First-principles data

Q: What does DFT-PBEsol give for off-center O_Pt in tetragonal Pt₂Si [#139] (remark: not checked against measurements)?
A: The formation energy relative to that of O's most stable site (extreme Pt-rich limit, where a native defect costs no energy) is 0.08 eV.

Task: estimate the DFT-PBEsol result for interstitial O next to a vacancy of Sc in Al2Sc [Fd-3m] (remark: not checked against measurements).
Answer: formation energy relative to that of O's most stable site (extreme Al-rich limit, where a native defect costs no energy) 0.86 eV, formation energy relative to that of O's most stable site (extreme Sc-rich limit, where a native defect costs no energy) 2.77 eV and formation energy relative to that of O's most stable site (chemical potentials midway between their two extremes) 1.81 eV